First-principles data

a-InGaZnO4 cooled at a rate of 270 × 10¹² K/s, O atom (bonded to 2 In, 1 Ga and 1 Zn at 1.87 to 2.32 Å), defect-free, quenched sample 2; LAK on r²SCAN geometries (remark: such values missed their lab check; a learned potential made the glass); electric quadrupole coupling constant C_Q of the O-17 nucleus 2.42 MHz